DFT results

[r²SCAN with HSE06's shift] amorphous Si40Mg36Al24 oxide (remark: a learned potential made the glass): calculated Tauc optical gap = 5.80 eV, n(633 nm) = 1.586
[r²SCAN with HSE06's shift] non-crystalline La2O3–HfO2–PbO–SiO2 (28.2 mol% La2O3, 38.5 mol% HfO2, 25.6 mol% PbO, 7.7 mol% SiO2) (remark: a learned potential made the glass): calculated Tauc optical gap = 3.52 eV, n(633 nm) = 2.109
[r²SCAN with HSE06's shift] non-crystalline TiO2–PbO (87 mol% TiO2, 13 mol% PbO) (remark: a learned potential made the glass): calculated Tauc optical gap = 3.83 eV, n(633 nm) = 2.405
[r²SCAN with HSE06's shift] non-crystalline Al0.5Si0.5O0.75N0.67 (remark: a learned potential made the glass): calculated Tauc optical gap = 5.22 eV, n(633 nm) = 1.826
[r²SCAN with HSE06's shift] non-crystalline Ge16As5Se16S63 (at.%) (remark: a learned potential made the glass; this method failed a lab check: Tauc gap, between like materials): calculated Tauc optical gap = 2.21 eV
[r²SCAN with HSE06's shift] non-crystalline Ge12Sb28Se60 (at.%) (remark: a learned potential made the glass; this method failed a lab check: Tauc gap, between like materials): calculated Tauc optical gap = 1.42 eV
[r²SCAN with HSE06's shift] non-crystalline Si0.61Al0.39O0.9N0.6 (remark: a learned potential made the glass): calculated Tauc optical gap = 5.30 eV, n(633 nm) = 1.762
[r²SCAN with HSE06's shift] amorphous Sb36Ge22P11S31 (remark: a learned potential made the glass; this method failed a lab check: Tauc gap, between like materials): calculated Tauc optical gap = 0.709 eV
[r²SCAN with HSE06's shift] amorphous Zn40Ge30W20In10 oxide (remark: a learned potential made the glass): calculated Tauc optical gap = 4.05 eV, n(633 nm) = 1.897
[r²SCAN with HSE06's shift] non-crystalline Ta2O5–TiO2 (40.8 mol% Ta2O5, 59.2 mol% TiO2) (remark: a learned potential made the glass): calculated Tauc optical gap = 4.28 eV, n(633 nm) = 2.222
[r²SCAN with HSE06's shift] non-crystalline Sb60P10Te9S21 (at.%) (remark: a learned potential made the glass; this method failed a lab check: Tauc gap, between like materials): calculated Tauc optical gap = 0.375 eV
[r²SCAN with HSE06's shift] non-crystalline Ta2O5–Bi2O3–TiO2 (41.7 mol% Ta2O5, 25 mol% Bi2O3, 33.3 mol% TiO2) (remark: a learned potential made the glass): calculated Tauc optical gap = 4.02 eV, n(633 nm) = 2.253
[r²SCAN with HSE06's shift] non-crystalline TiO2–PbO–Nb2O5 (88.1 mol% TiO2, 8.3 mol% PbO, 3.6 mol% Nb2O5) (remark: a learned potential made the glass): calculated Tauc optical gap = 3.87 eV, n(633 nm) = 2.426
[r²SCAN with HSE06's shift] non-crystalline Al2O3–TiO2–SrO (44.9 mol% Al2O3, 37.7 mol% TiO2, 17.4 mol% SrO) (remark: a learned potential made the glass): calculated Tauc optical gap = 4.50 eV, n(633 nm) = 1.878
[r²SCAN with HSE06's shift] amorphous Ge50As13Sn6Se31 (remark: a learned potential made the glass; this method failed a lab check: Tauc gap, between like materials): calculated Tauc optical gap = 0.303 eV
[r²SCAN with HSE06's shift] non-crystalline Si0.71Al0.29O0.41N0.96 (remark: a learned potential made the glass): calculated Tauc optical gap = 4.87 eV, n(633 nm) = 1.901
[r²SCAN with HSE06's shift] amorphous Ge20Sb10Se70 (remark: a learned potential made the glass; this method failed a lab check: Tauc gap, between like materials): calculated Tauc optical gap = 1.67 eV
[r²SCAN with HSE06's shift] non-crystalline Ge36Se14S50 (at.%) (remark: a learned potential made the glass; this method failed a lab check: Tauc gap, between like materials): calculated Tauc optical gap = 2.08 eV
[r²SCAN with HSE06's shift] amorphous Zr57Si34La9 oxide (remark: a learned potential made the glass): calculated Tauc optical gap = 5.49 eV, n(633 nm) = 1.933
[r²SCAN with HSE06's shift] amorphous Hf82Zr18 oxide (remark: a learned potential made the glass): calculated Tauc optical gap = 5.26 eV, n(633 nm) = 2.121
[r²SCAN with HSE06's shift] non-crystalline Ga10Ge18Te57S15 (at.%) (remark: a learned potential made the glass; this method failed a lab check: Tauc gap, between like materials): calculated Tauc optical gap = 0.765 eV
[r²SCAN with HSE06's shift] non-crystalline Ge14Sb19Te20Se47 (at.%) (remark: a learned potential made the glass; this method failed a lab check: Tauc gap, between like materials): calculated Tauc optical gap = 1.18 eV
[r²SCAN with HSE06's shift] amorphous As23Se77 (remark: a learned potential made the glass; this method failed a lab check: Tauc gap, between like materials): calculated Tauc optical gap = 1.61 eV
[r²SCAN with HSE06's shift] amorphous Si41B34Na25 oxide (remark: a learned potential made the glass): calculated Tauc optical gap = 6.52 eV, n(633 nm) = 1.486